Calculated properties

* Cd₂AsP (#19): HSE calculated smallest valence-to-conduction band separation at the same k-point 1.09 eV
* Ti₈Hg₆PbSrO₂₄ (#148): DD-r²SCANH with spin-orbit coupling calculated band gap Eg 3.5 eV
* La2RhIrB2 (P21): r²SCAN incompressibility 111 GPa
* Ga₂Ni₂CoGe (#65): r²SCAN volume per atom 14 Å³/atom
* delafossite CuRhO2 (R-3m), temperature: 300, mass of: O, mass: 48.0: Boltzmann equation in r²SCAN+U, with O's mass set to 48 fraction of κL due to wave-like tunneling at room temperature from the r2SCAN+U Boltzmann transport equation with one element's atomic mass altered 0.20 %, 4ph share of the total scattering rate of heat-carrying phonons at room temperature (r2SCAN+U phonon BTE, mass substitution on one element) 19.9 %, mean free path above which phonons carry half of the heat at room temperature (Boltzmann transport equation, r²SCAN+U, altered mass for one element) 66.4 nm, κL along a at room temperature (r2SCAN+U BTE, one element's mass changed) 44.12 W/mK, r2SCAN+U phonon thermal conductivity in the b direction at room temperature from the Boltzmann transport equation with one element's atomic mass changed 44.12 W/mK, c-axis lattice thermal conductivity at room temperature from the Boltzmann transport equation in r2SCAN+U with the atomic mass of one element modified 39.91 W/mK
* GaPSe2S2 (C2): r²SCAN, static, by perturbation theory maximum co-polarised NLO coefficient d in the static limit 38.77 pm/V, static powder d_eff 28.00 pm/V
* (112̄1)-oriented SnAl₃KP₄ surface (#186): r²SCAN+rVV10 (remark: may be polar) surface energy per unit area 1.1 J m-2
* TiGeWO₆ (#9): r²SCANh volume per atom 12 Å³/atom
* YSnSi (Cmcm), element: Sn: r²SCAN, harmonic 1D u_rms(Sn) at 298 K (r2SCAN) 0.095 Å
* Nb4N5 (I4/m): r²SCAN, for the best-conducting or the mean polarisation ħω at interband Im ε = 1 (best-conducting or mean polarization) 0.61 eV
* CsTa2RuTe3 (P21/m): r²SCAN current spin polarisation (positive for majority spin) 0.00 %, smallest principal value of the plasma frequency tensor 0.13 eV, largest principal component of the r2SCAN plasma frequency tensor 2.48 eV, resistivity–mean free path product 85.5 10⁻¹⁶ Ω m², ρλ along the best axis 28.9 10⁻¹⁶ Ω m², Fermi velocity (RMS average) 3.33 10⁵ m/s
* LiCuAl4 (I4/mmm), (116) surface: r²SCAN surface energy per unit area 0.8 J m-2